First-principles data

According to rev-vdW-DF2, SnVTi2Se8 (space group No. 156) has an enthalpy of formation of -0.78 eV atom⁻¹.

At the AM05 level, ordered Ba0.5Sr0.5O (space group No. 187) (+2% uniaxial strain along [11-20], other dimensions held) shows a computed energy band gap of 2.63 eV.

At the hybrid DFT (HSE06) level, CdPb4Se3Te2 (space group No. 166) shows a computed energy band gap of 0.99 eV.

According to BEEF-vdW, MgLa2Co2 (space group Cmmm) (+2.4% uniaxial strain along [001]) has a magnetic moment per atom of 0.30 μB per atom.

According to DFT (r2SCAN), A15 Ta3Au (space group Pm-3n) (-1.2% uniaxial strain along [110]) has a volumetric mass density of 17.37 g cm⁻³, a mean nearest-neighbor separation of 2.679 angstrom, a shortest Ta–neighbor distance in the first coordination shell of 2.602 angstrom, a longest Ta bond length in the first coordination shell of 3.224 angstrom and an average transverse strain of 0.467 %.

According to DFT (LDA), Al2Ag5 (space group No. 139) (at 2.5 GPa) has a mean density of states in a window of roughly ±0.2 eV centred on EF of 0.232 states/eV per atom.

At the hybrid DFT (HSE06) level, inverse perovskite Sr3GeO (space group No. 62) (-0.75% biaxial strain in the (001) plane) shows a computed lowest direct bandgap of 0.838 eV.

At the LDA+U level, Ca2UP2O10 (space group C2/m) (remark: doubtful) shows an electron effective mass m* of 8.95 m_0.

When Ti2S3 (cubic, Fd-3m) is measured, the density is 3.584 g/cm³. At the DFT (r2SCAN) level, Ti2S3 (space group R-3) shows an a of 5.948 angstrom, a c-axis lattice parameter of 17.32 angstrom, a volumetric mass density of 3.604 g cm⁻³, a mean nearest-neighbor separation of 2.448 angstrom, a shortest S–neighbor distance in the first coordination shell of 2.445 angstrom and a longest S bond length in the first coordination shell of 2.466 angstrom.

At the WC level, Mo2NbS4 (space group No. 12) shows a mean density of states in a window of roughly ±0.2 eV centred on EF of 0.438 states/eV per atom.

At the PET-MAD-S 1.6 (machine-learned potential) level, BaCaP (space group P4/nmm) shows a Voigt–Reuss–Hill shear modulus of 22.77 GPa, a modulus of elasticity (Hill average) of 57.23 GPa, a stiffness matrix element C11 of 70.23 GPa, a stiffness matrix element C12 of 20.07 GPa, a stiffness matrix element C13 of 26.20 GPa and a stiffness matrix element C33 of 66.92 GPa.

According to r2SCAN+rVV10, CrRhPd6 (space group P4/mmm) (-1% biaxial strain in the (110) plane) (remark: doubtful) has a magnetic moment per atom of 0.00 μB per atom.